Calculated properties

bare Co(0001) slab, reaction AlMe3 → AlMe2* + Me* (AlMe3 = trimethylaluminium), 0.84 nm² cell, gas at 10 Pa by transition-state theory on optB88-vdW//r2SCAN+rVV10 (remark: r2SCAN+rVV10 missed its lab check on sticking probabilities; a lower, reacted state exists; no saddle was found; the adsorbed molecule has a nearly broken bond) => log10 of the forward rate per site in s⁻¹ at 250 °C, ignoring the reverse reaction 4.4
bare Mo(110) slab, reaction MoOCl4 → MoCl4* + O* at a full inhibitor layer of 3-hexyne (bound by hexyne → C6H9* + ½ H2; 3.3 per nm²), 1.54 nm² cell, gas at 10 Pa by transition-state theory on r2SCAN+rVV10 (remark: not checked against measurements; from a constrained structure, not a true saddle; the adsorbed precursor is ionized, so this holds only at about one per cell; with estimated vibrations) => log10 of the forward rate per site in s⁻¹ at 400 °C, ignoring the reverse reaction 4.1
bare Cu(111) slab, reaction [C5H7O2]* + Hf(NMe2)4 → NMe2* + [C5H7O2]Hf(NMe2)3* (Hf(NMe2)4 = tetrakis(dimethylamido)hafnium) at a full inhibitor layer of acetylacetone (enol) (bound by Hacac → C5H7O2* + ½ H2; 2.7 per nm²), less one molecule per cell,, 1.48 nm² cell, gas at 10 Pa by transition-state theory on rev-vdW-DF2//r2SCAN+rVV10 (remark: not checked against measurements; from a constrained structure, not a true saddle; with estimated vibrations) => log10 of the forward rate per site in s⁻¹ at 250 °C, ignoring the reverse reaction 3.3
bare Ru(0001), reaction [C4H7O]* + MoO2Cl2 → Cl* + [C4H7O]MoO2Cl* at a full inhibitor layer of butanal (bound by butanal → C4H7O* + ½ H2; 3.8 per nm²), 1.57 nm² cell, gas at 10 Pa by transition-state theory on rev-vdW-DF2//r2SCAN+rVV10 (remark: not checked against measurements; from a constrained structure, not a true saddle; with estimated vibrations) => log10 of the forward rate per site in s⁻¹ at 400 °C, ignoring the reverse reaction 4.2